DFT results

PET-OMAD-S (machine-learned potential) gives orthorhombic Ti2CdPb in Pmmm, no. 47 (+1.5% biaxial strain parallel to (001), zero out-of-plane strain) a lowest zone-center optical phonon frequency (negative if imaginary) of 66.05 cm^-1. DFT-LDA predicts that orthorhombic TiMoSi2 in Pmmm, no. 47 has a lowest zone-center optical phonon frequency (negative if imaginary) of -109.3 cm^-1. PET-OMAD-S (machine-learned potential) gives Cu3Au-type PdCu3 (-1% (111) biaxial strain) a lowest zone-center optical phonon frequency (negative if imaginary) of 147.0 cm^-1. Tersoff (force field) predicts that β-cristobalite SiO2 in Fd-3m, no. 227 (+0.5% (111) biaxial strain) has a lowest zone-center optical phonon frequency (negative if imaginary) of -261.4 cm^-1. DFT (r2SCAN) gives cubic In2SiF6 in Fm-3m, no. 225 a lowest zone-center optical phonon frequency (negative if imaginary) of 33.13 cm^-1, an average electronic part of the relative permittivity of 2.858, a n∞ (orientational average) of 1.691 and a linear birefringence (e-ray index minus o-ray index) of 0.000. PET-OMat-S (machine-learned potential) gives trigonal B2NP in P3m1, no. 156 (uniaxially strained by +3% along [0001]) a lowest zone-center optical phonon frequency (negative if imaginary) of 253.5 cm^-1. PET-MAD-S 1.6 (machine-learned potential) predicts that anti-CdCl2-type Cs2O (-0.75% (0001) biaxial strain) (remark: doubtful: it relaxed to a cell whose proportions differ from the given one's by over 8%) has a lowest zone-center optical phonon frequency (negative if imaginary) of 52.95 cm^-1. DFT (r2SCAN) gives InGaTe2 in P4/mmm a lowest zone-center optical phonon frequency (negative if imaginary) of 31.05 cm^-1.